When a sheet of Pt1 Se4 Sn1 in C2/m (2-layer slab) is calculated with PBE+D3(BJ), the mean NN distance is 2.560 angstrom, the z_max − z_min of the atomic positions is 8.540 angstrom and the average interlayer spacing is 5.501 angstrom.

We ran MACE-MPA-0+D3(BJ) (machine-learned potential) on aluminum on the silicon site (site 2 of 3) in moissanite-6H (SiC) (sublattice concentration 1/24) and found that its energy of substitution is 0.80 eV.

When Mo1 Se8 W1 Zr2 in Pmm2 is calculated with rev-vdW-DF2, the density is 6.713 g/cm³, the mean NN distance is 2.590 angstrom, the unit-cell parameter a is 3.457 angstrom, the unit-cell edge length b is 12.87 angstrom, the c lattice constant is 6.082 angstrom and the Mo–neighbour distance averaged over the 6 closest atoms is 2.575 angstrom.

We ran DFT (PBE) on Co1 Ni2 Si6 in Immm (remark: doubtful: it includes the strain energy of another functional's geometry) and found that its enthalpy of formation is -0.38 eV per atom.

When CuAu-ordered AlInAs2 is calculated with DFT (PBEsol), the density is 4.769 g/cm³, the mean NN distance is 2.512 angstrom, the In–neighbour distance averaged over the 4 closest atoms is 2.617 angstrom and the Al–neighbour distance averaged over the 4 closest atoms is 2.477 angstrom.

We ran DFT (PBE) on a neutral nitrogen vacancy defect in N1 Zr1 in P63/mmc (36-atom supercell) and found that its N(E) within ~0.4 eV of EF is 0.303 states/eV per atom.

When a neutral antimony vacancy defect in Li3 Sb1 in Fm-3m (64-atom host supercell, Li-rich regime) is calculated with MACE-MPA-0 (machine-learned potential), the E_form is 0.51 eV.

We ran DFT (PBEsol) on HfTi2TaSi8 in Pm and found that its N(E) within ~0.4 eV of EF is 0.360 states/eV per atom.

We ran PET-OMAD-S (machine-learned potential) on Pb1 S1 Se1 Sn1(11-20) in R3m (t_film = 12.8 Å) and found that its surface energy σ is 0.33 J m-2.

We ran DFT (PBEsol) on Co1 Fe3(110) in P4/mmm (t_film = 7.9 Å) and found that its surface energy σ is 2.77 J m-2.

When a neutral S-on-Se antisite (site 2 of 2) in Cd2SSe in R3m (32-atom cell, from the pure elements) is calculated with DFT-LDA (remark: doubtful: it includes the strain energy of another functional's geometry), the E_form is -0.14 eV.

When Re1 Si1 Ti1(10-10) in P-62m (t_film = 19.7 Å) is calculated with DFT (PBE), the surface energy σ is 2.75 J m-2.